Simulation summary

IrCu$_{2}$Al (P2/m)
functional: rev-vdW-DF2
remark: doubtful: it includes the strain energy of another functional's geometry
E$_{form}$: -0.28 eV per atom

MgScIrSn (F-43m)
functional: PET-OMat-S (machine-learned potential)
E$_{form}$: -0.54 eV per atom

HfRu$_{2}$Sb (P4/mmm)
functional: PET-MAD-S 1.6 (machine-learned potential)
E$_{form}$: -0.46 eV per atom

Ba$_{2}$AgAsO$_{6}$ (I4/m)
functional: SevenNet-l3i5 (machine-learned potential)
remark: doubtful: it relaxed to a cell whose proportions differ from the given one's by over 8%
E$_{form}$: -1.61 eV per atom

Ba3SrZn2S6 (Cm)
functional: GGA-PBEsol
E$_{form}$: -1.55 eV per atom

WMoO$_{6}$ (R3m)
functional: HSE
E$_{form}$: -1.98 eV per atom

Cd$_{3}$HgSe$_{4}$ (P-43m)
functional: PET-MAD-S 1.6 (machine-learned potential)
E$_{form}$: -0.64 eV per atom

Al$_{2}$CTe (P-4m2)
functional: GGA-PBEsol
E$_{form}$: -0.02 eV per atom

CsRbAg$_{2}$S$_{2}$ (P4mm)
functional: HSE
E$_{form}$: -0.68 eV per atom

Ta$_{3}$Sc$_{2}$Zn (P4/mmm)
functional: vdW-DF3-opt2
E$_{form}$: 0.14 eV per atom

TiPtSSe$_{3}$ (P3m1)
functional: r²SCAN+D3(BJ)
E$_{form}$: -0.92 eV per atom

NiGeSb (R-3m)
functional: SCAN
remark: doubtful: it includes the strain energy of another functional's geometry
E$_{form}$: -0.17 eV per atom

V3ZrS5Te3 (P3m1)
functional: MACE-MPA-0 (machine-learned potential)
remark: doubtful: it includes the strain energy of another functional's geometry
E$_{form}$: -0.76 eV per atom

Mo$_{3}$Au$_{2}$ (I4/mmm)
functional: LDA
remark: doubtful: it includes the strain energy of another functional's geometry
E$_{form}$: 0.18 eV per atom

Ni$_{2}$AgGa$_{2}$ (P-3m1)
functional: LAK
remark: doubtful: it includes the strain energy of another functional's geometry
E$_{form}$: -0.02 eV per atom

CoAl$_{2}$ (P4/mmm)
functional: GGA-PBEsol
E$_{form}$: -0.43 eV per atom

TiAgNiAl (F-43m)
functional: BEEF-vdW
E$_{form}$: -0.25 eV per atom

W$_{5}$Nb$_{3}$ (P-4m2)
functional: PET-MAD-S 1.6 (machine-learned potential)
E$_{form}$: 0.15 eV per atom

IrRhSn$_{4}$ (P4/mmm)
functional: LDA
remark: doubtful: it includes the strain energy of another functional's geometry
E$_{form}$: -0.37 eV per atom

IrPtCuAl (Pmmm)
functional: RPA@r²SCAN
E$_{form}$: -0.53 eV per atom

CrAu$_{3}$ (Pm-3m)
functional: GGA-PBEsol
E$_{form}$: 0.11 eV per atom

BaAu2P2 (P21/m)
functional: optB86b-vdW
remark: doubtful: it includes the strain energy of another functional's geometry
E$_{form}$: -0.53 eV per atom

Cd$_{3}$ZnS$_{2}$Se$_{2}$ (P3m1)
functional: PBEsol+D3
E$_{form}$: -0.62 eV per atom

CoWP2 (P63/mmc)
functional: HSE
E$_{form}$: -0.48 eV per atom